DFT results

Calculations on InPd6Au intermetallic (space group P4/mmm) with SevenNet-0 (machine-learned potential) yield a frequency of the lowest Γ-point optical mode (negative values denote imaginary frequencies) of 70.60 cm-1. With LAK, we obtain for ordered Ga0.6Al0.4As (space group I-4m2) an effective mass of electrons of 0.10 m0. With GGA-PBE, we obtain for Fe3Y2GeSi (space group Pmma) a maximum local spin moment of 2.170 Bohr magnetons. Calculations on lanthanum scandium silicide (LaScSi) (space group I4/mmm) (keeping the LaScGe lattice) with GGA-PBEsol yield a calculated electronic band gap of 0.00 eV. Calculations on lanthanum iridium silicide (LaIrSi3) (space group I4mm) with GGA-PBE yield an enthalpy of formation of -0.80 eV atom⁻¹. With GGA-PBE, we obtain for a sheet of Ge2MoCrTe6 a lattice parameter a of 6.961 Å, a mean nearest-neighbour distance of 2.622 Å, a vertical distance between the top and bottom atoms of 3.480 Å, a smallest first-neighbour distance of chromium of 2.784 Å and a longest Cr–neighbour distance in the first coordination sphere of 2.784 Å. Calculations on AlInGa2O6 (space group R3) with MACE-MPA-0 (machine-learned potential) yield a Voigt–Reuss–Hill shear modulus of 83.65 GPa, an E_VRH of 217.9 GPa, an elastic constant C11 of 335.5 GPa, an elastic constant C12 of 155.1 GPa, an elastic constant C13 of 103.8 GPa and an elastic constant C33 of 275.9 GPa. Calculations on tungsten oxide (WO3) (space group R-3c) (keeping the TeO3 lattice) with GGA-PBE yield a frequency of the lowest Γ-point optical mode (negative values denote imaginary frequencies) of -208.4 cm-1, an ε_∞ (isotropic average) of 9.136 and a directionally averaged long-wavelength refractive index of 3.023. When unstrained WO3 (P21/c) is measured, the electronic permittivity is 5 (300 K) and the refractive index is 2.3.